Calculated properties

SrTiO₃ (perovskite), (110) film clamped to the lattice of SrMoO3, space group Cc, pseudocubic axes a ≤ b by LDA (remark: not checked against measurements; omits the quantum motion that keeps real SrTiO3 non-polar) → average polar displacement of Ti along a 0.022 Å, b component of the average Ti polar displacement 0.024 Å, avg. Ti polar shift ∥ c 0.093 Å
anatase TiO2 with 2 W for Ti and 1 Ti vacancy in 8 formula units, lowest arrangement found, stress-free, space group P2, the ideal anatase cell's axes a ≤ b by r2SCAN+rVV10 (remark: not checked against measurements; includes local shifts around the defects) → average polar displacement of Ti along a 0.029 Å, b component of the average Ti polar displacement 0.029 Å, avg. Ti polar shift ∥ c 0.000 Å